First-principles data

Task: estimate the HSE06 result for a vacancy of W in 2H-WSe2 (space group P63/mmc) (net spin 2 μB at charge 0 and 3 μB at charge -1, in a metastable form at charge 0) (remark: the spin is unsure; such energies were too low in their lab check).
Answer: vertical photoluminescence energy for electron capture at charge 0 0.92 eV, E_abs for electron photoemission to the conduction band from q = -1 (vertical) 1.12 eV, vertical emission energy for radiative capture of a hole by the defect in charge state -1 0.32 eV and vertical valence-band-to-defect transition energy, initial charge 0 0.52 eV

Q: What does PBEsol on HSE06 geometries give for C on Si's site next to a vacancy of Si in 3C-SiC (space group F-43m) (3C polytype, charge -1, spin 3/2, about Cs symmetry, nucleus: Si with 4 C at 1.83 to 1.91 Å, 5.13 Å from the atom with the most spin) (remark: the isotropic part lacks core polarization)?
A: The ²⁹Si a_iso is 6.42 MHz and the axial spin-dipolar term b of the ²⁹Si A-tensor (A∥ = a_iso + 2b) is 0.03 MHz.

Task: estimate the rev-vdW-DF2 result for decomposition of adsorbed CHCHCHCCH to adsorbed CHCCH and adsorbed C2H2 on Co/Si-terminated CoSi2(110) (remark: this method missed its lab check).
Answer: forward barrier E_a,fwd, referenced to the adsorbed reactant 1.71 eV

Q: What does harmonic transition-state theory on optB88-vdW//rev-vdW-DF2 give for Si(CH3)3(OC(CH3)(CHC(CH3)(O)))* dissociation to CH3* + Si(CH3)2(OC(CH3)(CHC(CH3)(O)))* on the (111) facet of platinum (remark: the same calculation in rev-vdW-DF2 missed its lab check on barriers)?
A: The log10 of the forward rate constant in s⁻¹ at 200 °C is -1.1, the log10 of the forward rate constant in s⁻¹ at 300 °C is 1.0, the log10 of the forward rate constant in s⁻¹ at 400 °C is 2.5, the 300 °C reverse rate constant per site at unit coverages, log10(k/s⁻¹) is -7.8 and the common logarithm of the reaction probability per molecule striking the surface from the gas at 300 °C is -2.6.